Simulation summary

formula, space group, case, method, remark, E_surf [J/m²]
(100) CCsNS surface, Pnma, slab thickness = 15.9 Å, PET-OMat-S (machine-learned potential), -, 0.08
(001) GeSiTa surface, C2, slab thickness = 13.3 Å, GGA-PBEsol, -, 2.25
(10-10) wurtzite gallium nitride surface, -, slab thickness = 11.2 Å, r2SCAN+D3(BJ), doubtful: it includes the strain energy of another functional's geometry, 2.02
(010) CHf3N2 surface, Immm, slab thickness = 4.6 Å, GGA-PBEsol, doubtful: it includes the strain energy of another functional's geometry, 2.06
Hf2RuNi, P4/mmm, "(110) surface, 4.5 Å film", GGA-PBEsol, doubtful: it includes the strain energy of another functional's geometry, 2.05
(111) antifluorite dirhodium phosphide surface, -, slab thickness = 19.0 Å, GGA-PBE, doubtful: it includes the strain energy of another functional's geometry, 1.48
(100) HLaS surface, P4/nmm, slab thickness = 12.2 Å, revPBE+D3(BJ), doubtful: it includes the strain energy of another functional's geometry, 1.39
AlNO4, I-4, "(100) surface, 9.2 Å film", SevenNet-l3i5 (machine-learned potential), -, -0.67